First-principles data

alpha-germanium, sulfur on a lattice site adjacent to an oxygen interstitial defect (S$_{\mathrm{Ge}}$–O$_{\mathrm{i}}$), at the measured lattice, charge 0, C1 symmetry by HSE06 hybrid DFT → mean bond length d_O–Ge from the defect O to its 2 nearest Ge atoms (64-atom host supercell, 1×1×1 k-mesh) 1.761 angstrom, mean bond length d_S–Ge from the defect S to its 2 nearest Ge atoms (64-atom host supercell, 1×1×1 k-mesh) 2.329 angstrom